rev-vdW-DF2 gives HCHO/Ru(0001) precovered with dmpd at a density of 1.3 nm⁻² (1.59 nm² cell, dmpd: 2,4-dimethylpentadienyl) a nearest-neighbour C_ads–Ru_surf distance of 2.14 angstrom, a nearest-neighbour O_ads–Ru_surf distance of 2.15 angstrom, a longest C–H bond in the adsorbed species of 1.11 angstrom and an intra-adsorbate C–O bond length of 1.42 angstrom.